Calculated properties

## HZO [Pc], (F_O–Sc_Hf) defect complex, polar orthorhombic phase, Hf and Zr in alternate (001) planes, charge -1, spin 1/2, on the O site with 2 Hf and 1 Zr at a mean 2.11 Å, about C1 symmetry, nucleus: F with 1 Sc at 2.13 Å, 1 Hf at 2.24 Å and 1 Zr at 2.34 Å, part of the defect, 2.34 Å from the atom with the most spin
HSE06 results
remark: in a test radical the isotropic part was over 25% off the all-electron value
isotropic ¹⁹F hyperfine coupling constant: 34.8 MHz
anisotropic hf coupling A_aniso of ¹⁹F (A∥ = A_iso + 2A_aniso): 5.09 MHz

## monoclinic gallium oxide, (F_O–Ti_Ga) defect complex, charge +1, spin 1/2, on the O site with 3 Ga at a mean 1.91 Å and the Ga site with 6 O at a mean 2.00 Å, about C1 symmetry, nucleus: F with 1 Ga at 1.93 Å and 1 Ti at 2.14 Å, part of the defect, 2.14 Å from the atom with the most spin
PBEsol on HSE06 geometries results
remark: in a test radical the isotropic part was over 25% off the all-electron value
isotropic ¹⁹F hyperfine coupling constant: 10.3 MHz
anisotropic hf coupling A_aniso of ¹⁹F (A∥ = A_iso + 2A_aniso): 13.1 MHz

## sinoite (disilicon dinitride oxide), (Al_Si–F_O) defect complex, charge -1, spin 1/2, about C1 symmetry, nucleus: F with 1 Al at 1.84 Å and 1 Si at 1.93 Å, part of the defect, 1.93 Å from the atom with the most spin
DD-PBE0 on HSE06 geometries results
remark: this charge is never the stable one
isotropic ¹⁹F hyperfine coupling constant: 949 MHz
anisotropic hf coupling A_aniso of ¹⁹F (A∥ = A_iso + 2A_aniso): 243 MHz
atomic spin population (Voronoi partitioning): 0.154 electrons

## theta-alumina, (F_O–F_O) defect complex, charge +1, spin 1/2, on the O site with 3 Al at a mean 1.83 Å and the O site with 3 Al at a mean 1.79 Å, about C1 symmetry, nucleus: F with 3 Al at 1.85 to 2.12 Å, part of the defect, 1.85 Å from the atom with the most spin
r2SCAN on HSE06 geometries results
remark: this charge is never the stable one; in a test radical the isotropic part was over 25% off the all-electron value
isotropic ¹⁹F hyperfine coupling constant: 733 MHz
anisotropic hf coupling A_aniso of ¹⁹F (A∥ = A_iso + 2A_aniso): 54.5 MHz

## cubic yttrium oxide, (Ca_Y–F_O) defect complex, charge +1, spin 1/2, on the Y site with 6 O at a mean 2.28 Å, about C1 symmetry, nucleus: F with 3 Y at 2.34 to 2.47 Å and 1 Ca at 2.43 Å, part of the defect, 3.65 Å from the atom with the most spin
r2SCAN on HSE06 geometries results
remark: in a test radical the isotropic part was over 25% off the all-electron value
isotropic ¹⁹F hyperfine coupling constant: -0.79 MHz
anisotropic hf coupling A_aniso of ¹⁹F (A∥ = A_iso + 2A_aniso): 0.83 MHz

## 4H-silicon carbide, (Be_Si–F_C) defect complex, 4H polytype, charge 0, spin 1/2, on the hexagonal site of Si and the quasi-cubic site of C, about C1 symmetry, nucleus: F with 2 Si at 1.85 Å, part of the defect, 2.58 Å from the atom with the most spin
r2SCAN on HSE06 geometries results
remark: this charge is never the stable one; in a test radical the isotropic part was over 25% off the all-electron value
isotropic ¹⁹F hyperfine coupling constant: 1424 MHz
anisotropic hf coupling A_aniso of ¹⁹F (A∥ = A_iso + 2A_aniso): 60.8 MHz

## m-hafnium oxide, (F_O–Sr_Hf) defect complex, charge 0, spin 1/2, on the O site with 3 Hf at a mean 2.08 Å, about C1 symmetry, nucleus: F with 2 Hf at 2.07 to 2.20 Å and 1 Sr at 2.30 Å, part of the defect, 3.09 Å from the atom with the most spin
PBEsol on HSE06 geometries results
remark: this charge is never the stable one; in a test radical the isotropic part was over 25% off the all-electron value
isotropic ¹⁹F hyperfine coupling constant: -0.78 MHz
anisotropic hf coupling A_aniso of ¹⁹F (A∥ = A_iso + 2A_aniso): 1.79 MHz

## wurtzite GaN [P63mc], F on N's site next to Fe on Ga's site, charge +2, spin 5/2, about Cs symmetry, nucleus: F with 1 Fe at 2.10 Å and 3 Ga at 2.21 to 2.31 Å, part of the defect, 2.1 Å from the atom with the most spin
PBEsol on HSE06 geometries results
remark: in a test radical the isotropic part was over 25% off the all-electron value
isotropic ¹⁹F hyperfine coupling constant: 64.4 MHz
anisotropic hf coupling A_aniso of ¹⁹F (A∥ = A_iso + 2A_aniso): 16.1 MHz